Calculated properties

compound	space group	system	method	result
LiMgBN2(100) surface	I-4m2, No. 119	thickness t = 7.6 Å	HSE	calculated smallest direct gap 3.634 eV
Ta4WRu	-	(110)-cut slab, thickness of about 9 Å, with substitution of the outermost Ru by Fe	HSE12s	work function 4.7 eV